low-density amorphous InGaZnO₄ (5.24 g/cm³), O atom (bonded to 1 In, 1 Ga and 1 Zn; 3.18 Å from the defect) at an O vacancy holding one H (charge +1; as H on metal; the missing O was bonded to 2 Ga and 1 Zn; nearest metals Ga at 1.8 Å, Ga at 2.1 Å, Zn at 2.7 Å, In at 3.6 Å and In at 3.9 Å)
functional: LAK on r2SCAN geometries
remark: such values missed their lab check; a learned potential made the glass
¹⁷O QCC (C_Q): 4.83 MHz